transition-state theory on optB88-vdW//r2SCAN+rVV10 run on a-HfO2 surface (6.7 OH·nm⁻²) in the final state of MoF6 → MoF5* + F* (whose relaxed geometry includes transfer of one O from the surface to Mo), reaction MoOF5* + H2 → MoHOF4* + HF, cell footprint 1.19 nm², gas pressure set to 10 Pa (remark: not checked against measurements; a higher saddle may lie on the way; an unconfirmed saddle; one patch of a glass that a learned potential made; the precursor's own reaction is doubtful; with estimated vibrations) finished: Arrhenius activation energy of the reaction from the adsorbed state (250 °C) = 1.42 eV, log10 of the rate constant of the reaction from the adsorbed state in s⁻¹ (250 °C) = -1.8, log10 of the reverse rate constant in s⁻¹ (250 °C) = 10.6, log10 of the reaction probability per collision (250 °C) = -15.3
PBEsol + Landauer transport run on N at a (10-12)[1-210] STGB in hcp Ru, interstitial, 5.84 solute atoms/nm² (remark: the same calculation in r2SCAN missed its lab check on pure metals' clean boundaries; may not be converged) finished: specific resistance added to the clean boundary's = 0.064 fΩ m², specific resistance = 0.609 fΩ m², mean electron reflection probability = 51.3 %, Landauer conductance per area = 0.8434 ×10¹⁵ S/m²
B2GP-PLYP-D3(BJ)//ωB97X-D3(BJ) run on the gas-phase dissociation RuO2H → RuO2 + H (remark: not checked against measurements) finished: bond dissociation energy at 0 K = 2.64 eV
transition-state theory on ωB97M-V//r2SCAN+rVV10 with a CCSD(T) cluster correction run on amorphous SiO2 with an OH coverage of 4.1 nm⁻², etch step (*O)Si(OH)3 + H2O(g) → *OH + Si(OH)4(g) (H2O breaking the last Si-O back bond, with a neighbouring group of the surface as the proton's relay; once the site has reacted with 1 H2O), Si site, starting Si-O bonds (Å): 1.61, 1.62, 1.63, 1.64, cell 1.45 nm² (remark: r2SCAN+rVV10 missed its lab check on barriers; one patch of a glass that a learned potential made; one site of one small amorphous model; the products lie above the transition state; the surface is metastable, as it has a lower form) finished: log10 of the rate of crossing the barrier in s⁻¹ (from the gas at 1 Torr, per free site, 25 °C) = -12.8, log10 of the rate of crossing the barrier in s⁻¹ (from the gas at 1 Torr, per free site, 250 °C) = -6.8, log10 of the rate of crossing the barrier in s⁻¹ (from the gas at 1 Torr, per free site, 600 °C) = -3.6, log10 of the rate constant of crossing the barrier in s⁻¹ (from the adsorbed state, 25 °C) = -10.7, log10 of the rate constant of crossing the barrier in s⁻¹ (from the adsorbed state, 250 °C) = -1.1, log10 of the rate constant of crossing the barrier in s⁻¹ (from the adsorbed state, 600 °C) = 3.9
PW6B95-D3(BJ)//ωB97X-D3(BJ) run on precursor complex for gas-phase formation of W(NH2)(OH)Cl4 by addition of WOCl4 and NH3, calculated as a singlet (remark: not checked against measurements) finished: enthalpy at 298 K relative to the separated reactants = -65.7 kJ/mol
r2SCAN run on RuSi (Pm-3m), in tension along [110], other stresses relaxed (remark: this method missed its lab check; in r2SCAN an instability sets in before the peak) finished: ideal tensile strength (first peak of the true stress) = 32.5 GPa, ratio of the ideal strength to the Young's modulus = 0.135
optB88-vdW//r2SCAN+rVV10 run on amorphous WO3 with 4.1 OH/nm² (model of the native oxide on W), reaction [C2H5O]* + MoO2Cl2 → Cl* + [C2H5O]MoO2Cl at a full inhibitor layer of ethanol (bound by EtOH + OH* → C2H5O* + H2O; 3.4 per nm²), less one molecule per cell,, 1.46 nm² periodic slab model (remark: not checked against measurements; one patch of a glass that a learned potential made) finished: reaction energy (from the separated reactants to the adsorbed products) = -0.54 eV, reaction energy (from the separated reactants to the separated products) = 0.37 eV
DD-PBE0 run on one added water molecule (whole or as two hydroxyls) in amorphous In-Ga oxide (In:Ga = 2:1), at a site beside a void where it rests at charge 0 as two hydroxyls, with O bonded to Ga at 2.00 Å, In at 2.18 Å, In at 2.24 Å, and O bonded to In at 2.27 Å, In at 2.27 Å, In at 2.39 Å, Fermi level at the conduction band minimum, against water vapour (remark: a learned potential made the glass; not checked against measurements, and a related check on crystals missed; without dispersion; one site in one model) finished: formation energy (charge 0) = -0.85 eV
ωB97M-V/SMD//B3LYP-D4 run on aqueous cleavage of the Si-As bond of Si(OH)3-AsH2 (a cluster model of arsenic-doped silicon) by F⁻, associative pathway, 3 additional explicit waters, etchant concentration 1 mol/L (remark: this method missed its lab check) finished: electronic energy of the reactant complex relative to the separated reactants = -59.7 kJ/mol, electronic energy of the first transition state relative to the separated reactants (Si-F forms) = -39.9 kJ/mol, electronic energy of the first intermediate relative to the separated reactants (adduct) = -52.8 kJ/mol, electronic energy of the second transition state relative to the separated reactants (Si-As breaks) = -50.7 kJ/mol, electronic energy of the second intermediate relative to the separated reactants (with the bond broken and a new group on the center) = -71.5 kJ/mol, electronic energy of the third transition state relative to the separated reactants (H transfer) = -50.9 kJ/mol
PBE0-D3(BJ) run on gaseous [Ga(OtBu)]2 finished: shortest Ga-O distance (centre to ligand) = 2.015 Å, longest Ga-O distance (centre to ligand) = 2.035 Å, intrinsic atomic orbital charge on the central Ga = 0.35 e, Bader charge on the central Ga = 0.71 e, distance between the two central atoms = 3.210 Å
optB88-vdW//rev-vdW-DF2 run on elementary step N(CH3)2* + * → CH3NCH2* + H* on Cu(111) (remark: not checked against measurements) finished: reaction energy (each species adsorbed separately) = 0.19 eV
PBEsol run on single Mn atom adsorbed on clean GaN(10-10), no reaction with the surface (remark: the same calculation in r2SCAN+rVV10 missed its lab check) finished: binding energy against the free atom (positive if bound) = 2.52 eV
ωB97X-D3(BJ) run on gaseous Mo(CO)4(CNMe)⁺, doublet, cation of: tetracarbonyl(methyl isocyanide)molybdenum finished: zero-point energy = 2.187 eV
ωB97M-V//ωB97X-D3(BJ) run on gas-phase dissociation Rh(C5Me5)(C2H4)⁺ → Rh(C5Me5)⁺ + C2H4 (remark: not checked against measurements) finished: dissociation energy at 0 K = 1.58 eV
harmonic transition-state theory on optB88-vdW//rev-vdW-DF2 run on Cl transfer to the surface, SiCl2OC(CH3)(CHC(CH3)(O))* → SiClOC(CH3)(CHC(CH3)(O))* + Cl*, on Co/Si-terminated CoSi(100) (remark: the same calculation in rev-vdW-DF2 missed its lab check on barriers) finished: log10 of the forward rate constant in s⁻¹ (200 °C) = 9.0, log10 of the forward rate constant in s⁻¹ (300 °C) = 9.7, log10 of the forward rate constant in s⁻¹ (400 °C) = 10.2, log10 of the backward rate constant in s⁻¹ (300 °C, per site at unit coverages) = 12.9
PBE0-D3(BJ)//ωB97X-D3(BJ) run on the gas-phase ion-pair formation e⁻ + MoOF → MoO⁺ + F⁻ + e⁻ (remark: not checked against measurements; a ground state's spin is unsure) finished: thermochemical threshold energy at 0 K = 10.26 eV
r2SCAN-D4//ωB97X-D3(BJ) run on gas-phase ion-pair formation e⁻ + MoCp(NH2)2 → Mo(NH2)2⁺ + Cp⁻ + e⁻ (remark: not checked against measurements; a ground state's spin is unsure) finished: thermochemical threshold energy at 0 K = 8.34 eV
r2SCAN+rVV10 run on antipolar orthorhombic (Pbca) ZrO2 with Al on 6.25% of the cation sites and compensating vacancies on 1.56% of the O sites, clamped to the polar phase's (001) plane at +2% biaxial strain, in its own lowest orientation, one quasi-random Zr30Al2O63 cell finished: effective coordination number of Al = 4.8, mean bond length of Al = 1.916 Å, effective coordination number of Zr = 6.7, mean bond length of Zr = 2.157 Å, effective coordination number of O = 3.3, mean bond length of O = 2.136 Å
ωB97M-V/SMD//B3LYP-D4 run on second intermediate in the aqueous cleavage of the Hf-O bond of Hf(OH)3-OHf(OH)3 (a cluster model of HfO2) by two HF, 3 further explicit waters, etchant at 1 mol/L, its parts already together, a path on which the metal first binds the new group; at this point: with the bond whole and a new group other than water on the metal finished: Hf-O Wiberg bond order (bond to the leaving group) = 0.46, intrinsic atomic orbital charge on the central Hf = 1.81 e, intrinsic atomic orbital charge on the leaving O = -0.82 e
HSE06 run on α-Al2O3 (R-3c, No. 167), magnesium incorporated on the aluminum sublattice, charge +1, spin 1, about C1 symmetry, nucleus: O with 4 Al at 1.87 to 2.02 Å, 2.48 Å from the atom with the most spin finished: isotropic ¹⁷O hyperfine coupling a = -9.40 MHz, axial ¹⁷O hyperfine coupling b (A∥ = a + 2b) = -12.6 MHz, quadrupole coupling eQVzz/h of ¹⁷O = -1.08 MHz, field-gradient asymmetry η = 0.78, net spin on the atom (in its Voronoi cell) = 0.145 electrons, net s spin on the atom (in its PAW sphere) = 0.003 electrons
r2SCAN run on Ge (Fd-3m, No. 227), O interstitial at the 30° Shockley partial dislocation, Burgers vector 1/6⟨112⟩, line along ⟨110⟩, glide plane (111), core structure: glide set, with its core atoms paired along the line, one defect per 16.1 Å of line (remark: this method missed its lab check in Si) finished: binding energy to the dislocation (positive if they attract, Fermi level 0.09 eV above the valence band) = 0.81 eV, binding energy to the dislocation (positive if they attract, Fermi level 0.23 eV above the valence band) = 0.81 eV
r2SCAN run on polar orthorhombic (Pca21) ZrO2 with Gd on 6.25% of the cation sites and compensating vacancies on 1.56% of the O sites, (001) film, biaxial strain ε = 0%, one quasi-random cation arrangement in a Zr30Gd2O63 cell (remark: not checked against measurements) finished: mean static permittivity (at fixed strain) = 27.1, static permittivity normal to the film (at fixed strain) = 31.6, mean optical permittivity = 4.95, static permittivity along the long axis a (at fixed strain) = 21.7, static permittivity along b (at fixed strain) = 28.0, static permittivity along the polar axis c (at fixed strain) = 31.6
PBEsol run on TiNiSi-type SnPtLa, r2SCAN-relaxed structure, b < a < c finished: ballistic conductance per area (across the (111) plane) = 0.425 ×10¹⁵ S/m²
r2SCAN-D4//ωB97X-D3(BJ) run on gaseous AlCl(OtBu), name: (tert-butoxo)chloroaluminium (remark: not checked against measurements) finished: vertical ionization energy = 8.40 eV, adiabatic ionization energy (the cation is rearranged) = 7.00 eV, vertical electron affinity = 1.21 eV, adiabatic electron affinity = 1.72 eV, anion vertical detachment energy = 2.25 eV